Calculated properties

## C (Fd-3m), Sn on C's site next to a vacancy of C, charge +1, spin 1/2, about C2h symmetry, nucleus: C with 4 C at 1.54 to 1.56 Å, 4.49 Å from the atom with the most spin, mean of 4 alike
PBEsol on HSE06 geometries results
remark: not a gapped ground state in this method
isotropic ¹³C hyperfine coupling constant: 3.84 MHz
anisotropic ¹³C HFC A_aniso (A∥ = A_iso + 2A_aniso): 0.88 MHz
local spin population from Voronoi analysis: 0.006 electrons

## a Si vacancy near the interface of SiO2 on Si0.75Ge0.25(110) strained to Si, 8.7 Å into the Si0.75Ge0.25 from interface 1, at a site bonded to 3 Ge + 1 Si
TASK results
remark: one site in one model; not converged with the cell's size; the same calculation in HSE06 missed its lab check
Hubbard U of the defect level, U_eff, with q = +1 as the middle charge state: 0.19 eV
Hubbard U of the defect level, U_eff, with q = 0 as the middle charge state: 0.80 eV

## a-GaZnO (Ga:Zn = 2:1), O atom (of a hydroxyl; neighbours Zn at 1.98 Å (which has 4 O), Ga at 2.03 Å (5 O); H at 0.968 Å; 0.97 Å from the defect) at interstitial H (charge +1; as a hydroxyl; nearest metals Zn at 2.3 Å, Ga at 2.4 Å, Zn at 2.8 Å, Ga at 3.0 Å and Ga at 3.1 Å)
LAK ΔSCF on r2SCAN geometries results
remark: a learned potential made the glass; without the cell's charged background, about 0.2 eV higher per unit of positive charge
O 1s chemical shift in binding energy, referenced to the average of all O sites in the defect-free film: 0.82 eV

## α-quartz SiO₂(101̄0) with 7.6 vicinal silanols per nm², band of the O-H stretch of weakly hydrogen-bonded OH bonded to Si (3 modes per cell) at the reacting site before the step O-H* + HfCl4 → O-HfCl3* + HCl, supercell cross-section 1.3 nm²
PBEsol results
remark: not checked against measurements; rough, from few k-points
integrated IR absorption intensity per cell, summed over both in-plane polarisations: 2200 km/mol

## (0001)-oriented wurtzite Al₀.₆₇Sc₀.₃₃N between short-circuited titanium-terminated TiN(111) electrodes, 8 cation planes thick, ordered alloy with zigzag chains of the rarer cation, rock-salt TiN strained to fit the film, single domain, with In in place of all the outermost cations at its top interface, polarized toward the top interface
r2SCAN+rVV10 results
remark: not checked against measurements; the electrode is strained by up to 5.6%; an interface reacted
polarization along the film normal for the mid-film geometry at zero electric field, with respect to the layered hexagonal structure: 108.2 μC cm⁻²
D at the film center: 110.1 μC cm⁻²
out-of-plane lattice strain in the center of the film relative to bulk under the same in-plane strain: 0.4 %

## AlSb (F-43m), interstitial H, charge +1
PBEsol (partly with r2SCAN force constants) + T-matrix results
remark: not checked against measurements; the defect's scattering is probably a little low; a charged defect's resonance can depend on the cell's size; rough, as an atom is too loosely held to be harmonic
f_res,min from the phonon scattering phase shifts, sharp or broad resonance: 1.3 THz

## β-Si₃N₄ (P6₃/m), C_Si
HSE06 results
nearest-neighbour C–N distance, charge state +1: 1.37 angstrom
magnitude of the C displacement from its lattice site for defect charge +1: 0.67 angstrom

## the transition state of the gas-phase protolysis SiF4 + HN(CH3)2 → SiF3N(CH3)2 + HF, singlet path
ωB97X-D3(BJ) results
incipient H–F bond distance: 1.14 angstrom
Mayer bond order of the incipient H···F bond: 0.52

## gas-phase reaction W(CO)5(NH3) → W(CO)4(NH3) + CO
a collision-limit estimate on CCSD(T)//PBE0-D3(BJ) results
remark: not checked against measurements
log10(k∞,max/s⁻¹) at 200 °C: 0.3
log10(k∞,max/s⁻¹) at 300 °C: 3.4
log10(k∞,max/s⁻¹) at 400 °C: 5.6

## C1 Ta2 (P3̄m1), vacancy-assisted K migration, substitutional on the Ta site, paired with V_Ta
optB86b-vdW on r2SCAN geometries results
remark: not checked against measurements
Eb(solute–vacancy), with Eb > 0 for attraction: 2.85 eV

## isolated Co adatom on Pt(111) under 1.5% biaxial compressive strain
transition-state theory on PBEsol with r2SCAN+rVV10's prefactor results
remark: not checked against measurements
jump rate per path along the easiest diffusion direction at 25 °C: 3.6e+08 s⁻¹
jump rate per path along the easiest diffusion direction at 100 °C: 2.1e+09 s⁻¹
jump rate per path along the easiest diffusion direction at 250 °C: 1.5e+10 s⁻¹
jump rate per path along the easiest diffusion direction at 400 °C: 4.5e+10 s⁻¹

## reaction Zr(CH3O)(MeCp)(CH3)* → Zr(CH3O)(CH3)* + (MeCp)* on Si-terminated ZrSi2(021) (axes c < a < b)
RPBE//rev-vdW-DF2 results
remark: this method puts whole depositions too far uphill
reaction energy E_rxn, non-interacting separate adsorbates: 0.57 eV

## a Ga vacancy near the interface of pseudomorphic In0.5Ga0.5As on InP(001), 5.2 Å into the In0.5Ga0.5As from interface 1, at a site bonded to 4 As
r2SCAN results
remark: one site in one model; one charge is only metastable; the defect moves or rebonds away from this site; not converged with the cell's size; the same calculation in HSE06 missed its lab check
trap energy ET − EV for the +3/+1 transition, with respect to the In₀.₅Ga₀.₅As valence band: -0.40 eV
trap energy ET − EV for the +1/0 transition, with respect to the In₀.₅Ga₀.₅As valence band: 0.67 eV
trap energy ET − EV for the +1/-3 transition, with respect to the In₀.₅Ga₀.₅As valence band: 0.32 eV

## a-In–Ga–Zn–O with cation ratio In:Ga:Zn = 3:2:1, O atom (neighbours Ga at 1.82 Å (which has 4 O), In at 2.11 Å (5 O), In at 2.12 Å (6 O); 2.75 Å from the defect) at an O vacancy (charge +2; the missing O was bonded to 1 In and 2 Ga; nearest metals In at 2.2 Å, Ga at 2.4 Å, Ga at 3.2 Å, In at 3.7 Å and Ga at 3.8 Å), spectral broadening 1 eV, measured ZnO peak used as the energy calibration standard
r2SCAN with a full core hole results
remark: such values missed their lab check; a learned potential made the glass
O K-edge absorption onset at a cross section of 0.25 Mb: 531.84 eV
spectral centroid Ec of the oxygen K-edge absorption in the range 528 to 548 eV: 538.47 eV
O K-edge XAS peak position (1st of 4 peaks): 533.9 eV
position of the 2nd of 4 oxygen K-edge absorption peaks: 535.8 eV
O K-edge absorption peak energy (3rd of 4 peaks): 541.1 eV
E_peak (O K-edge XAS, peak 4 of 4): 546.5 eV

## bare rutile SnO₂(110), ordered monolayer of the sulfonic acid C4H10O3S (R-SO3H → RSO3* + H*, R = butyl, H* on a surface anion), 2-molecule cell, 3.11 molecules/nm²
BEEF-vdW on rev-vdW-DF2 geometries results
remark: this kind of calculation missed its lab check; sensitive to the slab's thickness; such changes were mostly too negative
work function shift ΔΦ on coating (vacuum-level step, excluding band bending): -1.40 eV

## SiH₂Cl₂* dissociation to SiH₂Cl* and Cl* on the Ni/Si-terminated NiSi(111) surface at a preadsorbed CO coverage of 8.6 nm⁻², cell cross-section 1.16 nm^2
optB88-vdW//rev-vdW-DF2 results
remark: the same calculation in rev-vdW-DF2 missed its lab check on clean surfaces' barriers; the surface itself rearranges; the layer rearranges into a higher form than its reference, and a lower one may exist; the barrier may be too high, as the path starts above the reactants' lowest state
activation energy of the reverse reaction from the separately adsorbed products: 3.45 eV